According to r2SCAN + transition-state theory with a kT/h prefactor, a Si dangling bond (backed by one Ge, one O and one Si) near the interface of HfO2/SiO2 on Si0.5Ge0.5(001) strained to Si (0.4 Å into the Si0.5Ge0.5 from interface 4, the lower (001) face of Si0.5Ge0.5 against SiO2, total charge 0, reaction: Si-H + H′2 → Si-H′ + HH′) (remark: one path at one site in one model; the products have a lower arrangement; the same calculation in HSE06 missed its lab check) has a log10 of the reverse-reaction rate per second with zero-point vibrational energy correction, 125 °C of -7.3 and a log10 of the reverse-reaction rate per second with zero-point vibrational energy correction, 400 °C of 1.2.
At the harmonic transition-state theory on rev-vdW-DF2 level, the reaction H2O* + O* → 2 OH* on Si-terminated NbSi2(10-12) precovered with 13.7 O per nm² (1.53 nm² cell) (remark: this method missed its lab check on clean surfaces' barriers; the surface itself rearranges; the layer rearranges into a lower form than its reference; the layer rearranges into a higher form than its reference, and a lower one may exist; the layer has a lower arrangement that the search missed; may include a further rebuilding of the surface; the barrier may be too low, as DFT didn't follow the whole path) shows a log10 of the forward rate coefficient in s⁻¹ per surface site at 200 °C, for unit coverages of the reactants of 13.0, a log10 of the forward rate coefficient in s⁻¹ per surface site at 300 °C, for unit coverages of the reactants of 13.1 and a log10 of the forward rate coefficient in s⁻¹ per surface site at 400 °C, for unit coverages of the reactants of 13.1.
According to harmonic transition-state theory on RPBE//rev-vdW-DF2, CH* dissociation to C* and H* on the Al/Ru termination of RuAl(110) has a log10 of the forward rate constant in s⁻¹ at 200 °C of 3.7, a log10 of the forward rate constant in s⁻¹ at 300 °C of 5.4, a log10 of the forward rate constant in s⁻¹ at 400 °C of 6.6 and a base-10 logarithm of the per-site reverse rate constant in s⁻¹ at 300 °C and unit coverages of 4.7.
According to r²SCAN, decohesion at a (111) layer of interstitial hydrogen atoms in Cu (Fm-3m) (2.01 H atoms/nm² (1 per 9 primitive surface cells), charge-neutral supercell, cleaved between atomic layers 2.06 Å apart) (remark: not checked against measurements) has a relaxed W_sep (total for the two surfaces) of 2.90 J m-2.
According to r2SCAN+rVV10, Pca2₁ ZrO2 with La on 3.12% and V on 3.12% of the cation sites (fully relaxed, single Zr30LaVO64 SQS) has a cell volume normalised by the number of cation sites of 34.34 Å^3 and a mean polar off-site displacement of the anion sublattice from fluorite of 0.258 angstrom.
According to RPBE on rescaled r2SCAN geometries, a free-standing [001] NW (diameter 1.51 nm) of NiSi (Pnma) (84-atom Ni42Si42 repeat unit, axial transport at 300 K) (remark: not checked against measurements; partly reconstructed from the ideal cut) has a ballistic-limit conductance (chemical potential shift Δμ = -0.2 eV) of 4.82 G₀, a ballistic-limit conductance (chemical potential shift Δμ = -0.1 eV) of 5.23 G₀, a ballistic-limit conductance (chemical potential shift Δμ = +0.1 eV) of 5.16 G₀ and a ballistic-limit conductance (chemical potential shift Δμ = +0.2 eV) of 6.06 G₀.
According to PBEsol ΔSCF on r2SCAN geometries, the Na-vacancy pair (Na_{Cd}–V_{Cd}) in zinc-blende CdTe (F-43m) (charge -1, atom: Na with 6 Te at 3.08 to 3.84 Å and 2 Cd at 3.42 Å, part of the defect) (remark: such values missed their lab check, which had only other elements) has a Na 1s core-level shift with respect to Na_Cd in the -1 charge state of 0.84 eV.
At the r2SCAN+rVV10 on rev-vdW-DF2 geometries level, an ordered monolayer of the amine C4H11N (R-NH2 → RNH2*, R = butyl) on clean Ti(0001) (5.39 molecules/nm², 2 per cell) (remark: this kind of calculation missed its lab check; r2SCAN+rVV10's magnetism here may be an artefact; such changes were mostly too negative; without spin, though the layer may be magnetic; its size may be too small, as electrons may leak into the layer) shows a work-function modification Δϕ due to the coating of -3.15 eV.